{"formula": "In₂PdYb", "sg": "#63", "case": "(010) surface, top layer Pd, then 2 In", "xc": "r2SCAN", "workfunction [eV]": 4.16}
{"formula": "erbium", "sg": "#194", "case": "(101̄1) surface, top layer Er, then Er", "xc": "r2SCAN", "workfunction [eV]": 3.20, "experiment": "Er (A3 (hcp), P63/mmc): work function 3.12 eV (thermionic)"}
{"formula": "RhNb", "sg": "#123", "case": "(100) surface, top layer Nb, then Rh", "xc": "r2SCAN", "workfunction [eV]": 3.74}
{"formula": "six-layer hexagonal barium ruthenate", "case": "(101̄1) surface, top layer Ba₂O₆, then Ru", "xc": "r2SCAN", "workfunction [eV]": 3.75}
{"formula": "CsCl-type ZnTm", "case": "(111) surface, top layer Tm, then Zn", "xc": "r2SCAN", "workfunction [eV]": 2.59}
{"formula": "antiperovskite Ca₃GeN", "case": "(210) surface, top layer Ca₂N, then CaGe", "xc": "r2SCAN", "workfunction [eV]": 2.67}
{"formula": "SnHgCuAgS₄", "sg": "#82", "case": "(101) surface, top layer Hg, then S", "xc": "r2SCAN", "workfunction [eV]": 5.15}
{"formula": "InNa₂", "sg": "#20", "case": "(110) surface, top layer Na, then Na and Na", "xc": "r2SCAN", "workfunction [eV]": 2.49}
{"formula": "AgLaAs₂", "sg": "#57", "case": "(010) surface, top layer half a plane of La, then La and 2 As", "xc": "r2SCAN", "workfunction [eV]": 2.21}
{"formula": "Ca6Ag16N", "sg": "Im-3m", "case": "(110) surface, ending in Ca2Ag4N over 2 Ca", "xc": "r2SCAN", "workfunction [eV]": 3.21}
{"formula": "half-Heusler RuHfSb", "case": "(110) surface, top layer RuHfSb, then RuHfSb", "xc": "r2SCAN", "workfunction [eV]": 4.06}
{"formula": "AuAg₃Ca₂", "sg": "#8", "case": "(201̄) surface, top layer Ag, then CaAg", "xc": "r2SCAN", "workfunction [eV]": 3.55}
{"formula": "Mn2Ni4GaAl", "sg": "P4/mmm", "case": "(100) surface, ending in MnNi2Al over MnNi2Ga", "xc": "r2SCAN", "workfunction [eV]": 4.62}
{"formula": "Rh₂LaSi₂N", "sg": "#139", "case": "(103) surface, top layer half a plane of N, then Rh", "xc": "r2SCAN", "workfunction [eV]": 4.10}
{"formula": "HoSe₂", "sg": "#129", "case": "(100) surface, top layer HoSe₂, then HoSe₂", "xc": "r2SCAN", "workfunction [eV]": 5.78}
{"formula": "Dy3SnC", "sg": "Pm-3m", "case": "(100) surface, ending in DySn over Dy2C", "xc": "r2SCAN", "workfunction [eV]": 3.05}